At the r2SCAN level, Lu2Ir5InB2 (Cmmm) shows a cell volume per atom of 14.8 A^3/atom. According to r2SCAN, F$_{3}$KOTe (P2$_{1}$) has a net magnetization of 0.00 μB/atom. At the r2SCAN level, BiInPb$_{4}$ (Amm2) shows a net magnetization of 0.00 μB/atom. At the r2SCAN level, a (0001)-oriented surface of Nb$_{3}$O$_{12}$Ta$_{5}$ (P321) (remark: may be polar) shows a surface formation energy of 0.37 J/m². According to PBEsol, GeMgNi$_{2}$ (Fm$\bar{3}$m) has a cell volume per atom of 12.4 A^3/atom. At the Meep, on r²SCAN+rVV10 level, Br$_{3}$Hf$_{2}$IMg$_{2}$Te$_{4}$ (P3m1) shows a wire-grid PER at 193 nm of 42.8 dB and a pass-axis transmittance of the wire grid at 193 nm of 27 %. At the vdW-DF-cx level, IrTe$_{5}$ (P$\bar{3}$m1) shows a D$_{calc}$ of 8.34 g cm⁻³, an energy relative to competing phases of 83 meV/atom and a total DOS at the Fermi energy of 0.41 per eV per atom. As measured, CoPt3 (Cu3Au type, Pm-3m) has an ordered moment of 1.64 μB (for Co, atomically ordered). As measured, CoPt3 (Pm-3m) has a saturation magnetisation of 0.377 T. According to r2SCAN, CoPt$_{3}$ (Cmmm) has a maximum local moment m$_{max}$ of 2.27 Bohr magnetons, a spontaneous magnetization of 0.62 T, a magnitude of the spin polarization at the Fermi level of 1 % and a lowest energy among non-FM spin configurations, referenced to FM of 26 meV per magnetic atom. At the r²SCANh level, Na3Ag2AuS3 (Cmcm) shows a calculated lowest direct bandgap of 2.99 eV, a calculated E$_{g}$ (with SOC) of 2.54 eV, a D$_{calc}$ of 3.84 g cm⁻³ and an energy relative to competing phases of 39 meV/atom. At the AMSET without the carriers' screening of phonons (r²SCAN's bands fitted to HSE06's, with spin-orbit coupling) level, RhSbTe (P213) (temperature: 600, bands: hse06, carriers: electrons, doping: 19) shows a relative contribution of polar optical phonons to electron scattering in the pure crystal at 600 K of 91 %, an electron POP scattering rate at 600 K (undoped crystal) of 33.3 per ps and a thermoelectric power from AMSET for 10¹⁹ electrons/cm³ at 600 K of -499 uV/K. According to r2SCAN, GaGeIr (C2/m) has a cell volume per atom of 16.2 A^3/atom. According to r2SCAN, LiN$_{6}$TaZr$_{3}$ (Ia$\bar{3}$) has a net magnetization of 0.00 μB/atom. According to Boltzmann equation in r²SCAN+U+rVV10, Cl$_{8}$MnV$_{3}$ (P$\bar{3}$m1) (temperature: 300) (remark: without scattering by spins) has a directionally averaged lattice thermal conductivity κ$_{lat}$ at room temperature from r2SCAN+U with van der Waals corrections of 9.7 W m⁻¹ K⁻¹, a lattice thermal conductivity along the least conductive direction at room temperature (BTE, r2SCAN+U) of 0.69 W m⁻¹ K⁻¹ and a lattice thermal conductivity anisotropy κ$_{max}$/κ$_{min}$ at room temperature (r2SCAN+U, BTE) of 20.58. According to HSE06, B$_{2}$BeLa$_{2}$O$_{7}$ (P$\bar{4}$2$_{1}$m) has a cell volume per atom of 10.8 A^3/atom. At the r2SCAN level, O$_{4}$RhSr$_{2}$ (I4$_{1}$/acd) shows a D$_{calc}$ of 5.93 g cm⁻³, an energy relative to competing phases of -17 meV/atom, an atomization energy per atom of 5.13 eV per atom and a total DOS at the Fermi energy of 0.37 per eV per atom. At the r²SCAN+rVV10 level, AsCd$_{2}$InS$_{2}$ (Cmc2$_{1}$) shows a bulk modulus K of 61 GPa.